Calculated properties

Task: estimate the r2SCAN+U result for CrHfTiO₆ (#102).
Answer: valence-band hole effective mass within the ab plane 1.7 m_0 and hole effective mass along [001] 2.4 m_0

Task: estimate the r2SCAN meta-GGA result for CaNF (#12).
Answer: C11 97.3 GPa, C12 49.7 GPa, C13 50.7 GPa, C22 147 GPa, C23 68.3 GPa and C33 152 GPa

Task: estimate the r2SCAN+rVV10 result for Cs₃Rb₂KAs₂ (#156).
Answer: nearest-neighbour K–As distance 3.49 Å, nearest-neighbour Rb–As distance 3.49 Å, nearest-neighbour Cs–As distance 3.59 Å, nearest-neighbour Cs–Cs distance 3.69 Å and nearest-neighbour Cs–K distance 3.71 Å

Q: What does r2SCAN meta-GGA give for Sc₃TiGa₁₂ (#123)?
A: The ratio of absorption cross-section to particle volume for a small sphere suspended in water at wavelengths of 400 to 700 nm is 10 μm²/μm³ and the ratio of absorption cross-section to particle volume for a small sphere suspended in water at wavelengths of 700 to 1350 nm is 4.4 μm²/μm³.